DFT results

## W(110), with half a layer of O in threefold hollows (2×1), reaction MoCl5 → MoCl4* + Cl* at a full inhibitor layer of aniline (bound by aniline → C6H6N* + ½ H2; 3.5 per nm²), less one molecule per cell,, 1.70 nm² cell, gas at 10 Pa
transition-state theory on r2SCAN+rVV10 results
remark: not checked against measurements; a structure isn't fully relaxed; an unconfirmed saddle; the product can fall back, so it assumes a further step that takes 1 s; with estimated vibrations
log₁₀ of the net reaction rate per surface site (s⁻¹) at 250 °C, side reactions ignored: 0.9
log₁₀ of the net reaction rate per surface site (s⁻¹) at 400 °C, side reactions ignored: 0.7
log₁₀ of the net reaction rate per surface site (s⁻¹) at 550 °C, side reactions ignored: 0.5

## OH-terminated amorphous HfO2 (6.7 OH nm⁻²), reaction O-H* + HfCl4 → O-HfCl3* + HCl at a full inhibitor layer of FC6H4NH2 (bound by FC6H4NH2 + OH* → C6H5NF* + H2O; 3.3 per nm²), 1.19 nm² cell
HSE06-D3(BJ)//r2SCAN+rVV10 results
remark: not checked against measurements; one patch of a glass that a learned potential made
overall reaction energy, separated reactants to separated products: -0.66 eV

## bare TiN(100), reaction [C6H6N]* + LaCp3 → C5H5* + [C6H6N]La(C5H5)2 (LaCp3 = tris(cyclopentadienyl)lanthanum) at a full inhibitor layer of aniline (bound by aniline → C6H6N* + ½ H2; 4.5 per nm²), 1.78 nm² cell, gas at 10 Pa
transition-state theory on rev-vdW-DF2//r2SCAN+rVV10 results
remark: not checked against measurements; an inhibitor lifts off the surface, over an unknown barrier; from a constrained structure, not a true saddle; its electronic state is in doubt; the final products' energy is unknown; with estimated vibrations
log₁₀ of the net reaction rate per surface site (s⁻¹) at 150 °C, side reactions ignored: -29.7
log₁₀ of the net reaction rate per surface site (s⁻¹) at 250 °C, side reactions ignored: -24.3
log₁₀ of the net reaction rate per surface site (s⁻¹) at 350 °C, side reactions ignored: -20.5

## OH-terminated amorphous SiO2 (4.1 OH nm⁻²), reaction OH* + Si(OH)(OtBu)3 → C12H27O4Si* + H2O (Si(OH)(OtBu)3 = tris(tert-butoxy)(hydroxy)silane) at a full inhibitor layer of (dimethylamino)trimethylsilane (bound by SiMe3(NMe2) + H* → SiC3H9* + C2H7N; 2.8 per nm²), less one molecule per cell,, 1.45 nm² cell
r2SCAN+rVV10 results
remark: not checked against measurements; one patch of a glass that a learned potential made; the slab has a lower form
TS energy relative to separated reactants: 0.62 eV
activation barrier from the adsorbed state: 1.55 eV
shift of the transition-state energy by the inhibitor, inhibited less uninhibited surface, each at its best site: 0.68 eV
reaction energy with the products still adsorbed, referenced to the separated reactants: -0.01 eV
overall reaction energy, separated reactants to separated products: 0.35 eV

## bare Cu(100) slab, reaction Ru(EtCp)2 → C14H17Ru* + H* (by C-H scission; Ru(EtCp)2 = bis(ethylcyclopentadienyl)ruthenium) at a full inhibitor layer of aniline (bound by aniline → C6H6N* + ½ H2; 3.9 per nm²), 1.01 nm² cell
rev-vdW-DF2//r2SCAN+rVV10 results
remark: not checked against measurements
TS energy relative to separated reactants: 2.20 eV
shift of the transition-state energy by the inhibitor, inhibited less uninhibited surface, each at its best site: 1.91 eV
reaction energy with the products still adsorbed, referenced to the separated reactants: 1.84 eV

## bare Ru(0001) slab, H2O adsorbed on a full inhibitor layer of 1-hexyne (bound by BuCCH → C6H9* + ½ H2; 6.3 per nm²), 1.57 nm² cell
r2SCAN+rVV10 results
remark: this method missed its lab check on layers' densities and losses
adsorption energy of the intact molecule, negative when bound: -0.17 eV